CsNaGe2Cl6 (C2/c, monoclinic)
functional: r2SCAN+rVV10
quadrupole coupling size (Na): 2.56 MHz
highest NQR line (Na): 1.30 MHz
field gradient Vzz (Ge): -12.5 ×10²¹ V/m²
field gradient's asymmetry (Ge): 0.31
quadrupole coupling size (Ge): 59.1 MHz
highest NQR line (Ge): 9.78 MHz